{"formula": "AgMg2ScS4", "sg": "I4/mmm, No. 139", "xc": "r2SCAN+rVV10", "incompressibility [GPa]": 84}
{"formula": "ZnBeTe2", "sg": "P-4m2, No. 115", "xc": "DFT (r2SCAN)", "incompressibility [GPa]": 54}
{"formula": "K4PbGe3", "sg": "P-43n, No. 218", "xc": "DFT (r2SCAN)", "incompressibility [GPa]": 15}
{"formula": "YZr3Ni5Sb5", "sg": "P1, No. 1", "xc": "DFT (r2SCAN)", "incompressibility [GPa]": 110}
{"formula": "PdPtSe2", "sg": "Pmmm, No. 47", "xc": "DFT (r2SCAN)", "incompressibility [GPa]": 101}
{"formula": "Bi2Sb2TeSe5S2", "sg": "Cm, No. 8", "xc": "r2SCAN+rVV10", "incompressibility [GPa]": 28}
{"formula": "MnTiSe2", "sg": "P-6m2", "xc": "DFT (r2SCAN)", "incompressibility [GPa]": 75}
{"formula": "CsY4BiTe4", "sg": "R-3m, No. 166", "xc": "DFT (r2SCAN)", "incompressibility [GPa]": 44}
{"formula": "HgIn2Te4", "sg": "P-42c, No. 112", "xc": "r2SCAN+rVV10", "incompressibility [GPa]": 31, "measured": "HgIn2Te4 (defect stannite, I-42m): bulk modulus = 29.9 GPa (single crystal, ultrasonic pulse superposition)"}
{"formula": "SnTe", "sg": "Pnma", "xc": "DFT (r2SCAN)", "incompressibility [GPa]": 19, "measured": "SnTe (rock-salt, Fm-3m): bulk modulus = 42 GPa"}
{"formula": "AuGeP", "sg": "R3m, No. 160", "xc": "DFT (r2SCAN)", "incompressibility [GPa]": 77}
{"formula": "chromia (Cr2O3)", "sg": "Pbcn, No. 60", "xc": "r2SCAN+U", "incompressibility [GPa]": 236, "measured": "Cr2O3 (eskolaite, R-3c): bulk modulus = 234 GPa (single crystal, 298 K, adiabatic)"}
{"formula": "CdZn2WN4", "sg": "Pmn21, No. 31", "xc": "DFT (r2SCAN)", "incompressibility [GPa]": 150}
{"formula": "TaNiB", "sg": "Pnma", "xc": "DFT (r2SCAN)", "incompressibility [GPa]": 291}
{"formula": "Li5Ir4H", "sg": "P63/mmc, No. 194", "xc": "r2SCAN+rVV10", "incompressibility [GPa]": 145}
{"formula": "CsNaSn2Sb2", "sg": "R3m, No. 160", "xc": "r2SCAN+rVV10", "incompressibility [GPa]": 26}
{"formula": "LiAlGe2Si7As2", "sg": "R3m, No. 160", "xc": "DFT (r2SCAN)", "incompressibility [GPa]": 65}
{"formula": "ordered Hf0.5Zr0.5S3", "sg": "Pm, No. 6", "xc": "r2SCAN+rVV10", "incompressibility [GPa]": 44}
{"formula": "LaAcO2Te", "sg": "Pmmn", "xc": "r2SCAN+rVV10", "incompressibility [GPa]": 71}
{"formula": "RhBO3", "sg": "Cmcm, No. 63", "xc": "DFT (r2SCAN)", "incompressibility [GPa]": 205}
{"formula": "HgSn6", "sg": "Cmcm, No. 63", "xc": "r2SCAN+rVV10", "incompressibility [GPa]": 43}
{"formula": "Ti3V2O11", "sg": "C2/c, No. 15", "xc": "r2SCAN+U", "incompressibility [GPa]": 180}
{"formula": "Mg12HfV4O18", "sg": "P2/m, No. 10", "xc": "r2SCAN+U", "incompressibility [GPa]": 162}
{"formula": "Pr4OsTl", "sg": "F-43m, No. 216", "xc": "DFT (r2SCAN)", "incompressibility [GPa]": 59}
{"formula": "Hf2Ni2GaAs", "sg": "I-42d, No. 122", "xc": "DFT (r2SCAN)", "incompressibility [GPa]": 151}
{"formula": "KBa3POTe", "sg": "I4mm, No. 107", "xc": "DFT (r2SCAN)", "incompressibility [GPa]": 31}
{"formula": "BaIn2P2", "sg": "P63/mmc", "xc": "r2SCAN+rVV10", "incompressibility [GPa]": 55}
{"formula": "Li3Pt4Al", "sg": "Im-3m, No. 229", "xc": "DFT (r2SCAN)", "incompressibility [GPa]": 147}
{"formula": "Ti7Fe17Si8", "sg": "Fm-3m", "xc": "DFT (r2SCAN)", "incompressibility [GPa]": 251}
{"formula": "FeRh15O24", "sg": "P1", "xc": "r2SCAN+U", "incompressibility [GPa]": 259}
{"formula": "CsInSb4", "sg": "Pnma, No. 62", "xc": "DFT (r2SCAN)", "incompressibility [GPa]": 21}
{"formula": "MgMnB2O5", "sg": "P-1, No. 2", "xc": "r2SCAN+U", "incompressibility [GPa]": 124}